First-principles data

r2SCAN predicts that the Σ25 (534)[11-2] symmetric tilt grain boundary in bcc Ta has a smallest distance between two Ta atoms of 2.56 angstrom.